Calculations on monoclinic Bi5O7(NO3) (space group P21/c) with DFT (r2SCAN) yield a formation energy per atom of -1.12 eV per atom.

Calculations on W4Mo3Cr (space group P4/mmm) with DFT (r2SCAN) yield a formation energy per atom of 0.06 eV per atom.

With DFT (r2SCAN), we obtain for monoclinic rubidium potassium thallium fluoride Rb2KTl3F6 (space group C2/m) a formation energy per atom of -2.36 eV per atom.

Calculations on orthorhombic Ca-Mg-Cu compound CaMgCu10 (space group Pmmm) with DFT (r2SCAN) yield a formation energy per atom of -0.06 eV per atom.

Calculations on Mo2GeB (space group P63/mmc) with DFT (r2SCAN) yield a formation energy per atom of -0.24 eV per atom.

Calculations on orthorhombic cesium thallium arsenide Cs3TlAs2 (space group Ibam) with r²SCAN+rVV10 yield a formation energy per atom of -0.49 eV per atom.

With DFT (r2SCAN), we obtain for ScHf2Ir9 (space group P4/mmm) a formation energy per atom of -0.78 eV per atom.

With DFT (r2SCAN), we obtain for orthorhombic neodymium palladium germanide NdPd2Ge (space group Pnma) a formation energy per atom of -0.91 eV per atom.

Calculations on tetragonal ThSbNSe2 (space group P4/nmm) with r²SCAN+rVV10 yield a formation energy per atom of -1.27 eV per atom.

Calculations on trigonal sodium silver cadmium selenide NaAgCdSe2 (space group P3m1) with r²SCAN+rVV10 yield a formation energy per atom of -0.72 eV per atom.

With DFT (r2SCAN), we obtain for tetragonal Ti-Nb-Fe compound Ti5NbFe4 (space group P4/mmm) a formation energy per atom of -0.16 eV per atom.

Calculations on Sr4In3 (space group R-3) with DFT (r2SCAN) yield a formation energy per atom of -0.46 eV per atom.

Calculations on tetragonal Hf-Fe-Ru compound Hf2FeRu (space group P4/mmm) with DFT (r2SCAN) yield a formation energy per atom of -0.49 eV per atom.

With r²SCAN+rVV10, we obtain for orthorhombic francium gold sulfide FrAuS (space group Cmcm) a formation energy per atom of -0.84 eV per atom.

Calculations on triclinic TaSeO5 (space group P1) with DFT (r2SCAN) yield a formation energy per atom of -1.80 eV per atom.

With DFT (r2SCAN), we obtain for CaY2Si6 (space group P6/mmm) a formation energy per atom of -0.48 eV per atom.

With DFT (r2SCAN), we obtain for tetragonal calcium iridium gallium arsenide CaIr2GaAs (space group P4/nmm) a formation energy per atom of -0.71 eV per atom.

Calculations on MgAgAuAl (space group F-43m) with DFT (r2SCAN) yield a formation energy per atom of -0.35 eV per atom.

Calculations on orthorhombic Ru-Zn-Ga compound Ru6ZnGa5 (space group Cmmm) with DFT (r2SCAN) yield a formation energy per atom of -0.26 eV per atom.

With DFT (r2SCAN), we obtain for rhombohedral palladium germanide Pd3Ge4 (space group R-3m) a formation energy per atom of -0.23 eV per atom.

Calculations on orthorhombic europium nickel arsenide EuNi5As3 (space group Cmcm) with DFT (r2SCAN) yield a formation energy per atom of -0.58 eV per atom.

With DFT (r2SCAN), we obtain for tetragonal SrCaSi2P4 (space group I-4) a formation energy per atom of -0.81 eV per atom.

Calculations on monoclinic potassium sodium copper bromide K3Na3CuBr8 (space group C2/m) with r²SCAN+U+rVV10 yield a formation energy per atom of -1.56 eV per atom.

Calculations on monoclinic Mn2B2C10O11Br2 (space group C2/c) with r²SCAN+rVV10 yield a formation energy per atom of -0.79 eV per atom.

With DFT (r2SCAN), we obtain for monoclinic W-Ni-Ir compound WNi2Ir2 (space group C2/m) a formation energy per atom of -0.13 eV per atom.

With DFT (r2SCAN), we obtain for trigonal CeYO2S (space group P3m1) a formation energy per atom of -3.43 eV per atom.

Calculations on K3Cd2ZnF9 (space group P-3m1) with DFT (r2SCAN) yield a formation energy per atom of -2.73 eV per atom.

Calculations on monoclinic sodium lithium uranium oxide Na3Li2UO6 (space group C2/m) with DFT (r2SCAN) yield a formation energy per atom of -2.33 eV per atom.

Calculations on C15H12Br2O (space group Cc) with r²SCAN+rVV10 yield a formation energy per atom of -0.06 eV per atom.

Calculations on AlSnS2 (space group I4/mcm) with DFT (r2SCAN) yield a formation energy per atom of -0.79 eV per atom.

With DFT (r2SCAN), we obtain for trigonal AcCrPoO6 (space group P-31c) a formation energy per atom of -2.13 eV per atom.

With DFT (r2SCAN), we obtain for monoclinic Sc-Zr-In compound Sc2Zr4In3 (space group C2/m) a formation energy per atom of -0.31 eV per atom.